Calculated properties

r2SCAN on HSE06 geometries predicts that Be substituting for In (Be_In) in bixbyite In2O3 (Ia-3) (charge +1, spin 1, on the In site with 6 O at a mean 2.19 Å, about C1 symmetry, nucleus: In with 6 O at 2.11 to 2.20 Å, 2.17 Å from the atom with the most spin) (remark: a lower, rearranged state exists) has an indium-115 quadrupole coupling constant eQV_zz/h of -139 MHz and a net spin within the atom's Voronoi cell of -0.009 electrons.